* CuAl [C2/m, #12], F substituting for Al in an off-center position, the 2d Al site, cell with β = 125°: PBEsol + defect scattering theory (remark: not checked against measurements) orientationally averaged specific residual resistivity (dilute limit) 17.5 μΩ cm per at.%
* non-crystalline In-Zn oxide of metal composition In:Zn = 1:3, O atom (bonded to 2 In and 2 Zn; 3.28 Å from the defect) at an O vacancy (charge 0; the missing O was bonded to 1 In and 3 Zn; nearest metals Zn at 1.8 Å, Zn at 1.8 Å, Zn at 1.8 Å, In at 2.2 Å and Zn at 3.1 Å): DFT (r2SCAN) (remark: such values missed their lab check; a learned potential made the glass; includes a lasting rearrangement of the glass) nuclear quadrupole coupling constant C_Q of ¹⁷O 1.68 MHz, quadrupolar asymmetry parameter ηQ 0.73
* reaction [Cd(OH)(H2O)5]⁺ ⇌ [Cd(OH)2(H2O)3] + H2O + H⁺ in aqueous solution: LC-ωPBE-D3(BJ)/SMD//B3LYP-D4 with no outer waters and a literature proton hydration energy (remark: the same calculation in ωB97M-V/SMD missed its lab check; the method's mean absolute error on like measurements is 4.1 log units) negative base-10 logarithm of the acid dissociation constant at 25 °C 11.1
* methyl-functionalized amorphous SiO2 (model of SiOCH) with 2.8 Si-CH3/nm² and 1.4 OH/nm², bis(2,4-dimethylpentadienyl)ruthenium adsorbed on a full inhibitor layer of (dimethylamino)trimethylsilane (bound by SiMe3(NMe2) + H* → SiC3H9* + C2H7N; 0.7 per nm²), 1.45 nm² cell: transition-state theory on HSE06-D3(BJ)//r²SCAN+rVV10 (remark: not checked against measurements; one patch of a glass that a learned potential made; the slab may have a lower form; with estimated vibrations) log10 k_des (k_des in s⁻¹) for desorption of the intact molecule at 150 °C 11.3, log10 k_des (k_des in s⁻¹) for desorption of the intact molecule at 250 °C 12.8
* SiH3OCH(CH2N(CH3)2)(CH3) on Ni/Si-terminated NiSi(111): detailed balance with unit sticking on rev-vdW-DF2 (remark: this method missed its lab check on binding energies; some starts fell apart, so it may be short-lived) common logarithm of the desorption rate coefficient k_des in s⁻¹ at 200 °C 6.7, common logarithm of the desorption rate coefficient k_des in s⁻¹ at 300 °C 8.7, common logarithm of the desorption rate coefficient k_des in s⁻¹ at 400 °C 10.0
* elementary step SiF(CH3)2* + * → SiFCH3* + CH3* on W(110): RPBE//rev-vdW-DF2 Ea from the adsorbed reactant 0.63 eV
* Zr2Si (dizirconium silicide) [I4/mcm, #140], Zr_Si-V_Si pair: DFT (r2SCAN) (remark: not checked against measurements) saddle-point volume minus initial-state volume for a jump along c 6.6 Å³, ν* (Vineyard), ∥ c 61 THz, unstable-mode frequency (magnitude) at the saddle point for diffusion along [001] 5.5 THz
* (001) facet of SnF4, reaction SnCl* + 3 F* → Sn vacancy + SnF3Cl(g) at a top Sn atom (originally bonded to 6 F), 1.65 nm² cell: ωB97M-V//r²SCAN+rVV10 (remark: not checked against measurements) energy to desorb the etch product 4.22 eV
* SiOCN (amorphous, 11 at% H, model formula Si40O40N18C10H14), reaction Si-C + HF → Si-F + H-C of one molecule with one Si-C bond, at one 1.98 Å bond picked for a low transition state, with the attacked Si bonded to 2 O, 1 N and 1 C, and the leaving C to 2 H and 2 Si at angles of 97°, 109° and 140° to the bond: PBE0-D3(BJ) on r²SCAN+rVV10 geometries (remark: the same calculation in r2SCAN+rVV10 missed its lab check on reaction energies; the glass is a bond-switching model) overall reaction energy from the free gas molecule and guest-free glass to the product (negative if downhill) -3.49 eV
* *CHCHCHCHCCHC → *CCHCHCHCCHC + *H over Ir(111): RPBE//rev-vdW-DF2 Ea from the adsorbed reactant 0.58 eV
* gas-phase ion-pair dissociation e⁻ + RuI2(CO)3 → RuI(CO)3⁺ + I⁻ + e⁻: PBE0-D3(BJ)//ωB97X-D3(BJ) (remark: not checked against measurements) thermodynamic threshold energy at 0 K 6.91 eV
* Zn2SiO4 glass, reaction Zn-O + H2O → Zn-OH + H-O of one molecule with one Zn-O bond, at one 1.96 Å bond picked as typical, with the attacked Zn bonded to 4 O, and the leaving O to 1 Si and 2 Zn at angles of 113° and 121° to the bond: r²SCAN on r²SCAN+rVV10 geometries (remark: not checked against measurements; a learned potential made the glass; other bonds change too; the search is unsure in glasses with a metal) pre-reactive complex energy relative to the separated reactants (free molecule and empty glass) -0.14 eV